amorphous InGaZnO_x (In/Ga/Zn molar ratio 4/2/3), Zn atom (bonded to 4 O; 2.58 Å from the defect) at interstitial H (charge -1; as a hydroxyl; nearest metals Ga at 2.2 Å, Zn at 2.2 Å, Ga at 2.5 Å, Zn at 2.6 Å and In at 3.1 Å) by LAK on r2SCAN geometries (remark: such values missed their lab check; a learned potential made the glass; metals trap two of the electrons, and in HSE06 such forms are almost never as stable as charge +1; includes a lasting rearrangement of the glass) -> quadrupole coupling C_Q of ⁶⁷Zn 47.4 MHz
InGaZnO4 in the amorphous state, Zn atom (bonded to 5 O; to 4 O without the defect; 2.75 Å from the defect) at interstitial H (charge +1; as a hydroxyl; nearest metals In at 2.5 Å, Ga at 2.6 Å, Ga at 2.7 Å, Zn at 2.7 Å and In at 3.0 Å) by HSE06 on r2SCAN geometries (remark: such values missed their lab check; a learned potential made the glass) -> quadrupole coupling C_Q of ⁶⁷Zn 21.8 MHz
amorphous In-Zn mixed oxide with a molar In-to-Zn ratio of 1:2, Zn atom (bonded to 4 O; 3.00 Å from the defect) at an O vacancy holding two H (charge 0; as two H on metals; the missing O was bonded to 4 In; nearest metals In at 2.3 Å, In at 2.6 Å, In at 2.6 Å, In at 2.8 Å and Zn at 3.0 Å) by HSE06 on r2SCAN geometries (remark: such values missed their lab check; a learned potential made the glass) -> quadrupole coupling C_Q of ⁶⁷Zn 17.5 MHz
amorphous In-Zn mixed oxide with a molar In-to-Zn ratio of 1:1, Zn atom (bonded to 4 O; 2.54 Å from the defect) at an O vacancy holding two H (charge +2; as one H on metal and a hydroxyl; the missing O was bonded to 3 In and 1 Zn; nearest metals Zn at 1.9 Å, In at 2.2 Å, In at 2.2 Å, In at 2.7 Å and Zn at 3.3 Å) by HSE06 on r2SCAN geometries (remark: such values missed their lab check; a learned potential made the glass; the structure isn't a minimum in HSE06) -> quadrupole coupling C_Q of ⁶⁷Zn 10.0 MHz